AgAu2Sn8 (C2/m); DFT (r2SCAN); R at λ = 450 nm 78 %; R at λ = 550 nm 78 %; R at λ = 633 nm 78 %; R at λ = 650 nm 78 %
GaAg3La2 (Pmm2, No. 25); DFT (r2SCAN); R at λ = 450 nm 48 %; R at λ = 550 nm 60 %; R at λ = 633 nm 61 %; R at λ = 650 nm 61 %
PtMg23Y6 (Fm-3m, No. 225); DFT (r2SCAN); R at λ = 450 nm 69 %; R at λ = 550 nm 69 %; R at λ = 633 nm 69 %; R at λ = 650 nm 68 %
Ca2Ni4PtGe3 (P-4m2); DFT (r2SCAN); R at λ = 450 nm 52 %; R at λ = 550 nm 54 %; R at λ = 633 nm 60 %; R at λ = 650 nm 62 %
Pt2RhFe (P4/mmm, No. 123); DFT (r2SCAN); R at λ = 450 nm 70 %; R at λ = 550 nm 70 %; R at λ = 633 nm 68 %; R at λ = 650 nm 68 %
MnP-type zirconium monotelluride; DFT (r2SCAN); R at λ = 450 nm 39 %; R at λ = 550 nm 43 %; R at λ = 633 nm 44 %; R at λ = 650 nm 44 %
Ga8Ni4Mg (I4/mmm, No. 139); DFT (r2SCAN); R at λ = 450 nm 54 %; R at λ = 550 nm 54 %; R at λ = 633 nm 59 %; R at λ = 650 nm 60 %
Sn3NiCo2Sc3 (P-62m, No. 189); DFT (r2SCAN); R at λ = 450 nm 49 %; R at λ = 550 nm 54 %; R at λ = 633 nm 53 %; R at λ = 650 nm 52 %
BaCaAl4 (P-3m1); DFT (r2SCAN); R at λ = 450 nm 60 %; R at λ = 550 nm 55 %; R at λ = 633 nm 60 %; R at λ = 650 nm 61 %
Ga3ZnBa2 (Fmmm, No. 69); DFT (r2SCAN); R at λ = 450 nm 42 %; R at λ = 550 nm 31 %; R at λ = 633 nm 53 %; R at λ = 650 nm 55 %
Ir2MgY2 (Immm, No. 71); DFT (r2SCAN); R at λ = 450 nm 44 %; R at λ = 550 nm 46 %; R at λ = 633 nm 51 %; R at λ = 650 nm 52 %
MoV5Ge2 (P-4m2, No. 115); DFT (r2SCAN); R at λ = 450 nm 58 %; R at λ = 550 nm 61 %; R at λ = 633 nm 60 %; R at λ = 650 nm 60 %
ZnAuPd6 (P4/mmm, No. 123); DFT (r2SCAN); R at λ = 450 nm 61 %; R at λ = 550 nm 63 %; R at λ = 633 nm 65 %; R at λ = 650 nm 66 %
Cu12Sb4S13 (I-43m); DFT (r2SCAN); R at λ = 450 nm 35 %; R at λ = 550 nm 34 %; R at λ = 633 nm 31 %; R at λ = 650 nm 32 %
NiPdIn4 (I4/mcm); DFT (r2SCAN); R at λ = 450 nm 63 %; R at λ = 550 nm 55 %; R at λ = 633 nm 59 %; R at λ = 650 nm 60 %
Cu2Hf3Sc (P4mm, No. 99); DFT (r2SCAN); R at λ = 450 nm 53 %; R at λ = 550 nm 57 %; R at λ = 633 nm 53 %; R at λ = 650 nm 53 %
Nb4C3S (P63/mmc, No. 194); DFT (r2SCAN); R at λ = 450 nm 52 %; R at λ = 550 nm 66 %; R at λ = 633 nm 65 %; R at λ = 650 nm 65 %
CuPd4Ca2Sb3 (P-4m2, No. 115); DFT (r2SCAN); R at λ = 450 nm 45 %; R at λ = 550 nm 49 %; R at λ = 633 nm 52 %; R at λ = 650 nm 52 %
GdSi2 (P6/mmm); DFT (r2SCAN); R at λ = 450 nm 60 %; R at λ = 550 nm 63 %; R at λ = 633 nm 64 %; R at λ = 650 nm 65 %
Zn2Pd2Ca3P4 (P-3m1, No. 164); DFT (r2SCAN); R at λ = 450 nm 30 %; R at λ = 550 nm 31 %; R at λ = 633 nm 36 %; R at λ = 650 nm 34 %
Rh4CaSr2Sb3 (P-4m2, No. 115); DFT (r2SCAN); R at λ = 450 nm 41 %; R at λ = 550 nm 48 %; R at λ = 633 nm 51 %; R at λ = 650 nm 51 %
AlTiMn2 (P4/mmm, No. 123); DFT (r2SCAN); R at λ = 450 nm 53 %; R at λ = 550 nm 48 %; R at λ = 633 nm 50 %; R at λ = 650 nm 51 %
CdBa2 (I4/mmm, No. 139); r²SCAN+rVV10; R at λ = 450 nm 46 %; R at λ = 550 nm 55 %; R at λ = 633 nm 59 %; R at λ = 650 nm 61 %
Th6AsSe2S3 (C2/m); DFT (r2SCAN); R at λ = 450 nm 22 %; R at λ = 550 nm 61 %; R at λ = 633 nm 72 %; R at λ = 650 nm 74 %